Relaxed structures from a DFT study of Ge on In's site next to Zn on In's site in In2O3 (Ia-3)

They can include metastable forms and reference structures, such as a clean host or a free molecule. Learned potentials proposed many of the starting structures, and made any amorphous part.

A periodic cell (GeIn62O96Zn), relaxed in HSE06:
160
Lattice="-10.1395 0 10.1395 -10.1395 0 -10.1395 0 -10.1395 -10.1395" pbc="T T T"
In -10.573 -10.076 -17.824
O -9.016 -9.028 -16.792
O -11.888 -8.842 -16.447
In -10.181 -7.634 -15.599
In -7.621 -9.794 -15.208
O -13.636 -8.956 -14.081
O -11.252 -6.643 -14.064
O -9.039 -8.573 -14.03
O -6.259 -9.031 -13.633
In -9.795 -10.138 -12.675
In -12.673 -7.605 -12.68
In -7.592 -7.611 -12.667
In -10.478 -5.066 -12.682
In -4.705 -10.137 -12.63
O -11.329 -9.018 -11.708
O -8.937 -6.187 -11.71
O -14.09 -8.568 -11.331
O -3.918 -8.609 -11.253
O -6.154 -6.646 -11.311
O -11.701 -6.263 -11.278
O -11.251 -3.506 -11.339
O -8.564 -8.944 -11.249
In -10.129 -7.602 -10.487
Zn -2.504 -9.852 -10.244
In -12.673 -9.79 -10.138
In -7.581 -5.417 -10.136
In -12.673 -4.723 -10.147
In -15.212 -7.602 -9.791
In -10.163 -2.496 -9.8
In -4.989 -7.618 -9.75
O -11.737 -1.112 -9.068
O -16.776 -8.949 -9.015
O -6.586 -8.948 -9.012
O -13.637 -6.263 -9.026
O -8.575 -3.872 -9.03
O -14.092 -3.505 -8.953
O -11.251 -8.564 -8.948
O -8.996 -6.634 -8.95
O -3.322 -6.325 -8.871
O -1.271 -8.369 -8.825
O -14.018 -9.024 -8.566
O -16.406 -6.188 -8.568
O -6.198 -6.193 -8.571
O -11.335 -3.922 -8.578
O -8.969 -1.088 -8.579
O -3.828 -8.811 -8.309
In -10.484 -10.135 -7.601
In -5.388 -10.103 -7.575
In -17.761 -7.609 -7.608
In -12.675 -7.602 -7.602
In -7.592 -7.6 -7.604
Ge -2.548 -7.62 -7.623
In -14.862 -5.066 -7.606
In -9.798 -5.057 -7.614
In -4.686 -5.101 -7.579
In -12.684 -2.493 -7.641
In -7.619 -2.528 -7.611
O -1.289 -6.318 -6.797
O -8.949 -9.015 -6.637
O -11.333 -6.179 -6.642
O -16.412 -3.961 -6.633
O -6.255 -3.965 -6.638
O -14.031 -1.126 -6.639
O -16.357 -8.571 -6.257
O -3.814 -6.777 -6.335
O -14.1 -6.642 -6.258
O -9.035 -3.49 -6.269
O -11.269 -1.494 -6.279
O -11.713 -8.946 -6.183
O -6.209 -8.554 -6.238
O -18.772 -6.264 -6.192
O -8.574 -6.253 -6.195
O -13.636 -3.87 -6.197
O -3.5 -3.917 -6.184
O -6.648 -1.191 -6.19
In -10.143 -7.598 -5.411
In -15.214 -2.545 -5.412
In -5.079 -2.539 -5.414
In -7.615 -9.795 -5.057
In -2.512 -5.45 -5.102
In -12.681 -5.415 -5.064
In -17.758 -4.734 -5.073
In -7.609 -4.723 -5.07
In -12.703 -0.328 -5.096
In -15.21 -7.614 -4.714
In -5.051 -7.625 -4.736
In -10.153 -2.512 -4.743
O -16.785 -6.269 -3.957
O -6.628 -6.269 -3.965
O -11.709 -3.864 -3.961
O -1.564 -3.892 -3.971
O -8.58 -1.193 -3.955
O -13.641 -8.95 -3.928
O -9.03 -8.57 -3.869
O -11.267 -6.639 -3.872
O -16.327 -3.514 -3.874
O -6.191 -3.505 -3.877
O -14.1 -1.566 -3.877
O -3.958 -1.57 -3.889
O -3.877 -6.195 -3.552
O -6.261 -9.024 -3.493
O -14.017 -6.199 -3.492
O -19.083 -3.954 -3.507
O -8.952 -3.945 -3.513
O -11.345 -1.095 -3.521
In -9.813 -10.128 -2.511
In -12.678 -7.628 -2.492
In -7.615 -7.603 -2.526
In -15.549 -5.078 -2.53
In -10.485 -5.066 -2.543
In -5.412 -5.074 -2.545
In -17.744 -2.534 -2.536
In -12.674 -2.531 -2.535
In -7.607 -2.534 -2.532
In -2.54 -2.531 -2.532
In -14.869 -0.006 -2.526
O -8.959 -6.183 -1.561
O -14.005 -3.964 -1.552
O -3.871 -3.979 -1.577
O -16.402 -1.122 -1.558
O -6.273 -1.112 -1.563
O -11.323 -9.018 -1.509
O -6.182 -6.636 -1.197
O -11.249 -3.494 -1.19
O -19.162 -1.566 -1.199
O -9.023 -1.556 -1.193
O -8.583 -8.933 -1.09
O -11.721 -6.24 -1.124
O -16.77 -3.879 -1.116
O -6.629 -3.872 -1.118
O -13.643 -1.196 -1.108
O -3.5 -1.205 -1.123
In -10.2 -7.597 -0.312
In -15.206 -2.547 -0.339
In -5.053 -2.518 -0.348
In -7.604 -5.412 -0.01
In -12.646 -4.73 0.022
In -17.75 -0.342 0
In -7.584 -0.339 0.009
In -10.129 -2.523 0.344
O -8.573 -3.878 1.113
O -11.707 -1.189 1.119
O -9.019 -6.645 1.182
O -14.086 -3.55 1.195
O -16.324 -1.574 1.195
O -6.165 -1.551 1.209
O -11.322 -3.937 1.58
O -8.939 -1.108 1.569
In -9.813 -5.093 2.509
In -12.675 -2.535 2.537
In -7.599 -2.531 2.536
In -15.561 -0.002 2.536
O -14.024 -1.135 3.496
O -9.04 -3.516 3.867
O -11.263 -1.565 3.877
O -6.635 -1.185 3.962
In -12.681 -0.346 5.078
In -10.141 -2.532 5.414
O -8.582 -1.192 6.192
O -11.335 -1.114 6.637

A periodic cell (GeIn62O96Zn), relaxed in DD-r2SCAN (23.2% exact exchange):
160
Lattice="-10.079 0 10.079 -10.079 0 -10.079 0 -10.079 -10.079" pbc="T T T"
In -10.508 -10.016 -17.719
O -8.959 -8.979 -16.691
O -11.819 -8.787 -16.348
In -10.121 -7.593 -15.503
In -7.576 -9.739 -15.117
O -13.552 -8.9 -13.999
O -11.182 -6.604 -13.977
O -8.987 -8.522 -13.943
O -6.223 -8.982 -13.551
In -4.676 -10.077 -12.552
In -12.597 -7.559 -12.603
In -7.546 -7.567 -12.591
In -10.413 -5.037 -12.606
O -11.264 -8.967 -11.637
O -8.88 -6.148 -11.64
O -14.008 -8.518 -11.265
O -11.18 -3.486 -11.273
O -8.513 -8.89 -11.178
O -3.896 -8.557 -11.188
O -6.113 -6.608 -11.245
O -11.63 -6.228 -11.207
In -10.069 -7.557 -10.423
Zn -2.494 -9.789 -10.172
In -12.597 -9.733 -10.077
In -7.535 -5.384 -10.075
In -12.596 -4.696 -10.085
In -15.121 -7.558 -9.733
In -4.958 -7.571 -9.693
In -10.103 -2.481 -9.742
O -16.676 -8.894 -8.963
O -6.545 -8.893 -8.962
O -13.554 -6.229 -8.975
O -8.523 -3.847 -8.98
O -11.668 -1.107 -9.016
O -11.181 -8.514 -8.891
O -8.945 -6.596 -8.894
O -14.011 -3.486 -8.896
O -1.263 -8.316 -8.77
O -3.3 -6.29 -8.817
O -13.931 -8.975 -8.514
O -6.163 -6.155 -8.52
O -16.31 -6.15 -8.515
O -11.269 -3.901 -8.525
O -8.913 -1.079 -8.526
O -3.799 -8.764 -8.261
In -10.421 -10.076 -7.555
In -17.655 -7.565 -7.561
In -12.599 -7.558 -7.556
In -7.547 -7.557 -7.559
Ge -2.532 -7.575 -7.577
In -14.773 -5.037 -7.56
In -9.74 -5.029 -7.568
In -12.607 -2.479 -7.594
In -7.573 -2.514 -7.565
In -5.352 -10.044 -7.533
In -4.659 -5.073 -7.531
O -1.284 -6.281 -6.758
O -8.892 -8.965 -6.598
O -11.267 -6.14 -6.602
O -16.315 -3.942 -6.593
O -6.219 -3.946 -6.599
O -13.944 -1.118 -6.599
O -3.791 -6.741 -6.3
O -16.256 -8.521 -6.22
O -6.167 -8.505 -6.204
O -14.019 -6.604 -6.223
O -18.661 -6.232 -6.15
O -8.522 -6.22 -6.156
O -13.553 -3.846 -6.157
O -8.983 -3.47 -6.233
O -11.196 -1.485 -6.243
O -11.643 -8.892 -6.142
O -3.479 -3.893 -6.143
O -6.608 -1.188 -6.149
In -10.081 -7.554 -5.377
In -15.122 -2.53 -5.379
In -5.048 -2.526 -5.379
In -2.494 -5.417 -5.072
In -12.625 -0.325 -5.065
In -7.568 -9.738 -5.027
In -12.605 -5.383 -5.033
In -17.652 -4.709 -5.043
In -7.565 -4.697 -5.039
In -15.118 -7.571 -4.686
In -5.02 -7.58 -4.71
In -10.092 -2.498 -4.716
O -13.559 -8.896 -3.907
O -16.684 -6.236 -3.936
O -6.588 -6.236 -3.945
O -1.555 -3.867 -3.949
O -11.638 -3.84 -3.94
O -6.151 -3.485 -3.851
O -14.018 -1.558 -3.851
O -3.936 -1.562 -3.86
O -8.528 -1.19 -3.933
O -8.978 -8.521 -3.843
O -11.196 -6.601 -3.846
O -16.226 -3.494 -3.849
O -6.225 -8.974 -3.473
O -13.93 -6.161 -3.471
O -3.851 -6.155 -3.532
O -18.966 -3.934 -3.486
O -8.896 -3.926 -3.491
O -11.28 -1.086 -3.5
In -9.756 -10.069 -2.495
In -12.6 -7.585 -2.477
In -7.569 -7.559 -2.511
In -15.454 -5.048 -2.515
In -10.422 -5.037 -2.526
In -5.378 -5.044 -2.529
In -17.637 -2.52 -2.52
In -12.598 -2.517 -2.519
In -7.561 -2.521 -2.516
In -2.523 -2.515 -2.514
In -14.78 -0.006 -2.511
In -9.737 0 -2.519
O -8.903 -6.145 -1.552
O -3.844 -3.958 -1.567
O -6.237 -1.104 -1.553
O -11.258 -8.971 -1.496
O -13.919 -3.945 -1.542
O -16.305 -1.113 -1.549
O -6.142 -6.598 -1.192
O -11.18 -3.474 -1.184
O -19.049 -1.557 -1.193
O -8.971 -1.548 -1.187
O -8.531 -8.878 -1.08
O -11.651 -6.207 -1.114
O -16.67 -3.855 -1.107
O -6.588 -3.848 -1.107
O -13.56 -1.193 -1.097
O -3.477 -1.198 -1.108
In -10.139 -7.555 -0.308
In -15.115 -2.533 -0.335
In -5.022 -2.504 -0.345
In -7.559 -5.381 -0.009
In -12.572 -4.705 0.023
In -17.643 -0.341 0
In -7.538 -0.337 0.01
In -10.069 -2.511 0.343
O -8.522 -3.855 1.105
O -11.638 -1.186 1.11
O -8.967 -6.608 1.178
O -14.006 -3.53 1.191
O -16.224 -1.566 1.191
O -6.125 -1.544 1.205
O -11.257 -3.917 1.572
O -8.883 -1.1 1.56
In -9.756 -5.065 2.496
In -12.6 -2.521 2.522
In -7.554 -2.518 2.522
In -15.467 -0.003 2.522
O -13.938 -1.126 3.477
O -8.989 -3.497 3.842
O -11.193 -1.558 3.852
O -6.595 -1.182 3.941
In -12.605 -0.344 5.048
In -10.079 -2.517 5.381
O -8.529 -1.188 6.153
O -11.268 -1.105 6.598

A periodic cell (GeIn62O96Zn), relaxed in r2SCAN:
160
Lattice="-10.1569 0 10.1569 -10.1569 0 -10.1569 0 -10.1569 -10.1569" pbc="T T T"
In -10.589 -10.093 -17.858
O -9.029 -9.048 -16.821
O -11.909 -8.86 -16.476
In -10.199 -7.652 -15.624
In -7.634 -9.814 -15.234
O -13.656 -8.97 -14.106
O -9.054 -8.587 -14.052
O -11.269 -6.656 -14.085
O -6.269 -9.051 -13.654
In -12.695 -7.617 -12.701
In -7.605 -7.626 -12.689
In -10.495 -5.076 -12.704
In -4.711 -10.155 -12.648
O -11.349 -9.035 -11.729
O -8.95 -6.197 -11.731
O -14.115 -8.582 -11.351
O -11.268 -3.511 -11.359
O -8.577 -8.96 -11.266
O -3.919 -8.626 -11.269
O -6.161 -6.661 -11.331
O -11.722 -6.275 -11.295
In -10.147 -7.616 -10.504
Zn -2.516 -9.863 -10.247
In -12.694 -9.807 -10.155
In -7.594 -5.426 -10.153
In -12.694 -4.732 -10.163
In -15.238 -7.617 -9.807
In -4.997 -7.63 -9.769
In -10.182 -2.499 -9.817
O -11.763 -1.11 -9.089
O -16.806 -8.964 -9.031
O -6.596 -8.963 -9.031
O -11.269 -8.579 -8.961
O -9.013 -6.648 -8.964
O -13.658 -6.275 -9.042
O -8.589 -3.877 -9.048
O -14.117 -3.511 -8.966
O -3.328 -6.337 -8.887
O -1.277 -8.385 -8.846
O -14.041 -9.043 -8.579
O -16.435 -6.199 -8.58
O -6.211 -6.204 -8.585
O -11.355 -3.929 -8.59
O -8.983 -1.089 -8.591
O -3.828 -8.837 -8.332
In -12.704 -2.497 -7.653
In -10.502 -10.154 -7.613
In -5.395 -10.122 -7.591
In -17.791 -7.624 -7.619
In -12.696 -7.616 -7.614
In -7.605 -7.615 -7.618
Ge -2.553 -7.636 -7.638
In -14.886 -5.076 -7.618
In -9.815 -5.067 -7.627
In -4.696 -5.112 -7.589
In -7.631 -2.534 -7.624
O -1.29 -6.33 -6.81
O -8.962 -9.033 -6.65
O -11.353 -6.189 -6.654
O -6.267 -3.974 -6.651
O -14.053 -1.128 -6.651
O -16.44 -3.971 -6.645
O -16.383 -8.586 -6.267
O -6.217 -8.57 -6.251
O -3.821 -6.793 -6.346
O -14.126 -6.656 -6.269
O -9.051 -3.496 -6.28
O -11.283 -1.498 -6.292
O -11.734 -8.962 -6.191
O -18.803 -6.279 -6.199
O -8.587 -6.267 -6.205
O -13.656 -3.877 -6.206
O -3.505 -3.923 -6.191
O -6.66 -1.196 -6.198
In -10.159 -7.612 -5.42
In -15.239 -2.55 -5.421
In -5.087 -2.545 -5.42
In -7.627 -9.813 -5.066
In -2.512 -5.459 -5.112
In -12.703 -5.426 -5.072
In -17.788 -4.744 -5.082
In -7.623 -4.732 -5.078
In -12.722 -0.329 -5.104
In -10.17 -2.517 -4.752
In -15.235 -7.63 -4.721
In -5.06 -7.638 -4.745
O -16.814 -6.283 -3.965
O -6.64 -6.283 -3.973
O -11.729 -3.872 -3.969
O -1.569 -3.897 -3.977
O -8.592 -1.198 -3.961
O -13.662 -8.966 -3.935
O -9.046 -8.585 -3.874
O -11.284 -6.654 -3.876
O -16.353 -3.52 -3.88
O -6.2 -3.511 -3.882
O -14.124 -1.571 -3.882
O -3.966 -1.574 -3.89
O -3.881 -6.203 -3.558
O -6.272 -9.042 -3.498
O -14.038 -6.211 -3.495
O -19.115 -3.963 -3.512
O -8.966 -3.955 -3.517
O -11.365 -1.096 -3.526
In -9.831 -10.146 -2.514
In -12.697 -7.645 -2.495
In -7.627 -7.618 -2.531
In -15.574 -5.088 -2.534
In -10.503 -5.076 -2.546
In -5.42 -5.083 -2.549
In -17.774 -2.539 -2.54
In -12.695 -2.537 -2.539
In -7.62 -2.54 -2.535
In -2.543 -2.533 -2.532
In -14.893 -0.006 -2.53
In -9.811 0 -2.539
O -8.973 -6.195 -1.564
O -14.027 -3.974 -1.555
O -3.875 -3.986 -1.58
O -16.43 -1.123 -1.562
O -6.283 -1.114 -1.566
O -11.347 -9.043 -1.504
O -6.191 -6.65 -1.2
O -11.267 -3.5 -1.192
O -19.195 -1.571 -1.201
O -9.039 -1.561 -1.194
O -8.596 -8.948 -1.09
O -11.741 -6.254 -1.124
O -16.8 -3.887 -1.118
O -6.64 -3.879 -1.117
O -13.664 -1.201 -1.108
O -3.499 -1.202 -1.114
In -10.216 -7.614 -0.311
In -15.232 -2.553 -0.338
In -5.06 -2.522 -0.348
In -7.617 -5.423 -0.009
In -12.669 -4.741 0.023
In -17.779 -0.344 0
In -7.597 -0.34 0.01
In -10.147 -2.53 0.346
O -8.586 -3.886 1.116
O -11.729 -1.194 1.12
O -9.035 -6.66 1.186
O -14.114 -3.557 1.199
O -16.351 -1.579 1.199
O -6.173 -1.557 1.213
O -11.343 -3.946 1.585
O -8.953 -1.11 1.574
In -9.83 -5.103 2.515
In -12.698 -2.541 2.542
In -7.612 -2.537 2.541
In -15.587 -0.003 2.542
O -14.047 -1.136 3.503
O -9.057 -3.523 3.873
O -11.281 -1.571 3.883
O -6.647 -1.19 3.97
In -12.702 -0.347 5.087
In -10.158 -2.537 5.424
O -8.595 -1.195 6.203
O -11.355 -1.115 6.65
